Simulation summary

formula & symmetry & case & functional & specific surface energy [J/m²] \\
\hline
LiBa3RuNb4O15 & P-1 & (001) surface & r2SCAN & 1.0 \\
Ca$_2$AlOsO$_6$ (100) surface & P2$_1$/c & - & r2SCAN & 1.7 \\
NaCdBi & Pnma & (013) surface & r2SCAN & 0.3 \\
Cs2AgScF6 & Fm-3m & (331) surface & r2SCAN & 0.4 \\
SnS$_6$ (001) surface & P$\bar{1}$ & alternate slab termination & r2SCAN+rVV10 & 0.1 \\
RuOs2O6 & P42/mnm & (211) surface & r2SCAN & 1.8 \\
Sr$_2$BeSi$_2$O$_7$ (100) surface & P$\bar{4}$2$_1$m & - & r2SCAN & 1.2 \\
ThWN$_3$ (001) surface & Pnma & - & r2SCAN & 1.6 \\